Computed values

crystal	symmetry	measured	theory	result
AlNbO3	P-6m2	-	r²SCAN	mass per unit volume 5.47 g/cc; E_coh per atom 6.64 eV per atom
TlHoSe2	R-3m, no. 166	TlHoSe2 (monoclinic): density = 7.4 g/cm³ (X-ray)	r²SCAN+rVV10	mass per unit volume 7.75 g/cc; E_hull (compound itself excluded from the hull) -56 meV atom⁻¹